A Cu_Ga center in zinc-blende GaP (charge 0, spin 1, about C3v symmetry, nucleus: P with 4 Ga at 2.36 to 2.38 Å, 5.92 Å from the atom with the most spin, mean of 6 alike) was studied in PBEsol on HSE06 geometries (remark: sensitive to the k-mesh; the isotropic part lacks core polarization; in a test radical the isotropic part was over 25% off the all-electron value), where its isotropic ³¹P hyperfine coupling constant equals 10.3 MHz and its dipolar ³¹P hyperfine coupling T (A∥ = A_iso + 2T) equals 7.08 MHz. P on Si's site next to interstitial H in 3C-SiC (F-43m) (3C polytype, charge +1, spin 1/2, about C3v symmetry, nucleus: P with 1 H at 1.72 Å and 3 C at 1.77 Å, part of the defect and with the most spin) was studied in HSE06 (remark: this charge is never the stable one; the isotropic part lacks core polarization), where its isotropic ³¹P hyperfine coupling constant equals 364 MHz and its dipolar ³¹P hyperfine coupling T (A∥ = A_iso + 2T) equals 183 MHz.